V4AuC2S (P-6m2) | WC | density of states N(E) averaged over approximately E_F ± 0.2 eV: 0.693 states/eV per atom
ordered Ba0.5Sr0.5 (#164) | DFT-LDA | density of states N(E) averaged over approximately E_F ± 0.2 eV: 1.409 states/eV per atom | average Fermi velocity: 2.057 10⁵ m/s
C1 Pb1 Si6 (#156) | DFT-LDA | density of states N(E) averaged over approximately E_F ± 0.2 eV: 0.235 states/eV per atom
C1 Nb1 Sn1 Ta1 (#164), using the VNbCSn cell parameters | OFR2 | density of states N(E) averaged over approximately E_F ± 0.2 eV: 0.393 states/eV per atom
HfIrAg2 (P4/mmm) | HSE | density of states N(E) averaged over approximately E_F ± 0.2 eV: 0.579 states/eV per atom | average Fermi velocity: 4.505 10⁵ m/s
MoPt2Ni (P4/mmm) | GGA-PBEsol | density of states N(E) averaged over approximately E_F ± 0.2 eV: 1.046 states/eV per atom | average Fermi velocity: 3.985 10⁵ m/s | VRH Poisson's ratio: 0.288 | polycrystalline longitudinal sound velocity: 5.274 km s⁻¹ | polycrystalline shear wave velocity: 2.876 km s⁻¹ | Debye temperature from elastic wave velocities: 397.8 K
Ni1 Sn2 (#225) | DFT-LDA | density of states N(E) averaged over approximately E_F ± 0.2 eV: 0.377 states/eV per atom | G_H: 36.33 GPa | E_VRH: 97.55 GPa | VRH Poisson's ratio: 0.342 | polycrystalline longitudinal sound velocity: 4.224 km s⁻¹ | polycrystalline shear wave velocity: 2.068 km s⁻¹
C3 Si2 Ta1 (#156), ε_[0001] = +1%, uniaxial | N12 | density of states N(E) averaged over approximately E_F ± 0.2 eV: 0.422 states/eV per atom | strain energy: 1.411 meV/atom | uniaxial stress (tension positive): 4.016 GPa